DFT results

SrAlVO5 [C2/c], neutral missing oxygen atom (3-fold site), 32-atom cell / HSE06 hybrid DFT / calculated width of the largest electronic gap close to EF 2.923 eV / calculated gap between the highest occupied and lowest unoccupied levels 2.923 eV / net spin magnetization integrated over the cell 2 μ_B / largest on-site spin moment 0.768 μ_B
Ta2V3Ni [R-3m], neutral Ta-on-V antisite, 24-atom cell / GGA-PBEsol / mean density of states in a window of roughly ±0.4 eV centred on EF 1.081 states/eV per atom